First-principles data

| Crystal | Symmetry | Case | Theory | Remark | Result |
|---|---|---|---|---|---|
| Σ33 [1-10](225) symmetric tilt boundary in RuAl (CsCl structure) | - | - | GGA-PBEsol | not checked against measurements; a lower structure may exist | W$_{sep}$ 4.70 J m⁻² |
| C$_{2}$H$_{6}$ on the N/Ti-terminated (100) surface of TiN | - | - | RPBE//rev-vdW-DF2 | the same calculation in rev-vdW-DF2 missed its lab check | energy of adsorption (negative = exothermic) 0.17 eV; formation energy referenced to gas-phase CH$_{4}$ and H$_{2}$ 1.00 eV |
| a-SiO$_{2}$ slab with 4.1 surface OH per nm² | - | reaction [C2H3O2]* + HfCp(NMe2)3 → NMe2* + [C2H3O2]Hf(C5H5)(NMe2)2 (HfCp(NMe2)3 = (cyclopentadienyl)tris(dimethylamido)hafnium) at a full inhibitor layer of acetic acid (bound by AcOH + OH* → C2H3O2* + H2O; 3.4 per nm²), 1.45 nm² cell | r²SCAN+rVV10 | an unconfirmed saddle; one patch of a glass that a learned potential made; the slab has a lower form | transition-state Hf–O distance (reacting atoms) 3.31 Å; transition-state N–Si distance (reacting atoms) 1.83 Å; transition-state Hf–N distance (reacting atoms) 2.65 Å; transition-state O–Si distance (reacting atoms) 2.30 Å |
| gaseous SeO2 | - | name: selenium dioxide | PBE0-D3(BJ)//ωB97X-D3(BJ) | - | vertical IE 11.76 eV |
| Ta in place of one W atom 3.1 Å below the Si-terminated tetragonal WSi2(112) surface | - | - | rev-vdW-DF2 | - | Ta height above the topmost atoms of the clean surface -3.08 Å; distance of Ta from the ideal lattice position 0.05 Å; Ta–Si nearest-neighbour distance 2.64 Å; Ta–W nearest-neighbour distance 3.16 Å; Bader net atomic charge Q(Ta) 0.77 e; largest shift in a host atom's position 0.29 Å |
| initially clean (0001) facet of α-phase Al$_{2}$O$_{3}$ with HF adsorbed to a surface density of 10.2 × 10¹⁴ molecules/cm² | - | removal of one surface atom as H2O(g), 1.37 nm² cell | r²SCAN+rVV10 | not checked against measurements; a rebuilt layer, which a real surface needn't reach; an upper bound | ΔE$_{removal}$ at the most favorable site found, with any ligands drawn from the surface 1.25 eV |
| saddle point for O migration into the Rh(111) surface | - | the most weakly bound atom of an adsorbed layer of 10.6 O atoms/nm² (6 per cell), with the others left on the surface, between its most stable site up to 2.15 Å deep and that 2.15 to 4.3 Å deep | rev-vdW-DF2 | - | O vibrational frequency (lower of two transverse modes, frozen lattice) 601 1/cm; O vibrational frequency (higher of two transverse modes, frozen lattice) 735 1/cm |
| manganese–bismuth neutral-atom pair in isolation | - | lowest electronic state found, relative to the separate atoms | scalar-relativistic MP2 | not checked against measurements; lacks spin-orbit coupling, which matters here | pair potential V(r) at r = 1 Å 198.3 eV; pair potential V(r) at r = 1.1 Å 131.3 eV; pair potential V(r) at r = 1.2 Å 87.66 eV; pair potential V(r) at r = 1.4 Å 38.76 eV; pair potential V(r) at r = 1.5 Å 25.70 eV; pair potential V(r) at r = 1.6 Å 17.15 eV |
| zinc-blende AlAs | F-43m | interstitial Ti, with the pure elements as reservoirs | rev-vdW-DF2 with HSE06 band edges | a lower state may be missing; not checked against measurements | defect formation energy E^f for a mid-gap Fermi level 1.60 eV; most stable charge state with the Fermi level at midgap 1 e |
| tetragonal (P42/nmc) ZrO2 with Lu on 6.25% of the cation sites and compensating vacancies on 1.56% of the O sites | - | clamped to the polar phase's (001) plane at 0% biaxial strain, in its own lowest orientation, one quasi-random Zr30Lu2O63 cell | DFT-LDA | not checked against measurements | smallest pseudocubic lattice constant 5.026 Å; intermediate axis length of the pseudocubic unit cell 5.029 Å; largest pseudocubic lattice parameter 5.215 Å |
| polar orthorhombic (Pca2_1) HfO$_{2}$, Al on 6.25% of cation sites, Y on 6.25% of cation sites, compensating O vacancies on 3.12% of O sites | - | stress-free, one quasi-random Hf28Al2Y2O62 cell, uniform polarization reversal with oxygen crossing the cation planes, through Pbcm | r²SCAN+rVV10 | not checked against measurements; the polar phase is strongly distorted | polarization reversal barrier 164.1 meV per formula unit; relative energy of the reversed state (initial state = 0, dopants not redistributed) 19.8 meV per formula unit; ½ΔP on switching, c-axis component 84.8 μC/cm² |
| rock-salt GaN doped with 16.7 at.% Yb (cation basis) | - | stress-free, one quasi-random Ga40Yb8N48 cell | DFT-LDA | the same calculation in r2SCAN+rVV10 missed its lab check | energy difference from the wurtzite phase, E − E$_{wurtzite}$ 606.5 meV per formula unit |
| diamond-cubic Ge | Fd-3m | vacancy of Ge, at the measured lattice, charge -1, spin 1/2, about Cs symmetry, nucleus: Ge with 4 Ge at 2.46 to 2.53 Å, 5.75 Å from the atom with the most spin | DD-PBE0 on HSE06 geometries | probably depends on the cell's size; sensitive to the k-mesh | site spin magnetisation (Voronoi-cell integration) 0.028 electrons |
| ring opening of cyclic C6* to a C6* chain on the Ru(0001) surface | - | chain-C6: a chain of bare carbon atoms, ring-C6: a ring of bare carbon atoms | harmonic transition-state theory on rev-vdW-DF2 | this method missed its lab check on barriers | log10 of the forward rate coefficient in s⁻¹ at 200 °C 5.5; log10 of the forward rate coefficient in s⁻¹ at 300 °C 6.9; log10 of the forward rate coefficient in s⁻¹ at 400 °C 8.0; lg(k$_{rev}$/s⁻¹) at 300 °C 0.1 |
| gaseous SnH3(SH)⁺ | - | doublet, cation of: trihydrido(sulfanyl)tin | ωB97X-D3(BJ) | - | zero-point vibrational energy (ZPVE) 0.791 eV; lowest normal-mode frequency (harmonic) 116 1/cm; maximum harmonic vibrational wavenumber 2694 1/cm |
| gas-phase reaction [Hf(NH2)4]2 → 2 Hf(NH2)4 | - | - | ωB97M(2)//PBE0-D3(BJ) | not checked against measurements | ΔH$_{diss}$(298 K) 176.0 kJ/mol |
| gas-phase reaction e + AlH(OH) → OH⁺ + AlH + 2e | - | - | B2GP-PLYP-D3(BJ)//ωB97X-D3(BJ) | not checked against measurements | thermodynamic energy threshold E$_{thr}$ at 0 K 16.99 eV |
| sulfur-substituted Zn$_{0.67}$Mg$_{0.33}$O in the wurtzite structure at an anion-site concentration of 4.17% | - | stress-free, one quasi-random Zn32Mg16O46S2 cell, single domain | DFT-LDA | not checked against measurements | stress-form piezoelectric constant (e33) 1.46 C/m²; stress-form piezoelectric constant (e31) -0.65 C/m²; stress-form piezoelectric constant (e15) -0.48 C/m²; e$_{31}$,eff of a substrate-clamped thin film -1.46 C/m² |
| amorphous HfO2 with 6.7 OH per nm² | - | methanesulfonic acid adsorbed, 1.19 nm² cell, gas at 10 Pa | transition-state theory on ωB97M-V//r²SCAN+rVV10 | not checked against measurements; one patch of a glass that a learned potential made | log10 of the equilibrium fractional coverage of the molecular (non-dissociated) precursor state at 250 °C, ignoring its reactions -2.4 |
| initially bare Si(100), with buckled dimers (p(2×2)), then modified (added H: 10.2 per nm²) | - | recoil ejection of SiH2 from the surface, kick along the outward normal to the group SiH2 as a whole, which has 2 Si-Si bonds to the surface and whose Si lies 1.27 Å below the highest atom, 1.18 nm² cell at 0 K, one trajectory after a recoil of 6.548 eV | r²SCAN molecular dynamics | - | vertical displacement of SiH$_{2}$ at 8.41 fs 0.53 Å; vertical displacement of SiH$_{2}$ at 18.07 fs 1.06 Å; vertical displacement of SiH$_{2}$ at 29.02 fs 1.53 Å; vertical displacement of SiH$_{2}$ at 45.3 fs 2.01 Å; vertical displacement of SiH$_{2}$ at 73.9 fs 2.51 Å; vertical displacement of SiH$_{2}$ at 124.5 fs 3.01 Å |
| La/Sc co-substituted Sr$_{3}$Ti$_{2}$O$_{7}$ (Ruddlesden-Popper phase, 1 La replacing Sr and 1 Sc replacing Ti in 2 f.u.) | - | lowest arrangement found, stress-free, space group P1, the ideal Ruddlesden-Popper cell's axes a ≤ b, single domain at 0 K and fixed strain | DFT-LDA | the same calculation in r2SCAN+rVV10 missed its lab check; the cell is polar, so this may be a frozen ferroelectric's response | directionally averaged static relative permittivity ε$_{r}$ 50.6; static dielectric constant ε$_{0}$ in the a direction 72.4; b-axis static k value 55.6; static permittivity parallel to the c axis 23.8 |
| iron–lead neutral-atom pair in isolation | - | lowest electronic state found, head-on collision, by centre-of-mass energy | scalar-relativistic MP2 | not checked against measurements; lacks spin-orbit coupling, which matters here | apsis of the collision at 1 eV 2.061 Å; apsis of the collision at 3 eV 1.905 Å; apsis of the collision at 100 eV 1.151 Å |
| non-crystalline In–Ga–Zn oxide with [In]:[Ga]:[Zn] = 10:1:1 | - | O atom (bonded to 3 In and 1 Ga; 2.65 Å from the defect) at an O vacancy (charge +2; the missing O was bonded to 3 In; nearest metals In at 2.4 Å, In at 2.6 Å, In at 2.9 Å, In at 2.9 Å and Zn at 3.2 Å) | r²SCAN | not checked against measurements; a learned potential made the glass; without the cell's charged background, about 0.2 eV higher per unit of positive charge; with the core hole its sign may differ | O 1s binding energy shift without final-state effects, relative to the O average in the defect-free film 1.18 eV; ΔE$_{B}$(O 1s, initial state) with respect to the same site in the defect-free cell 0.71 eV |
| bare C54-TiSi2(001) | - | surface Ti atom (bonded to 8 Si, and to O of the adsorbate; level with the adsorbate-free surface's top heavy atom) beside intact adsorbed iPrOH, coverage 0.64 per nm² | PBEsol ΔSCF on r²SCAN+rVV10 geometries | its lab check passed, but had no case like this; the thin slab distorts; the surface is metastable, as it has a lower form | binding energy offset of the titanium 2p3/2 photoemission peak from the substrate's own peak 0.67 eV |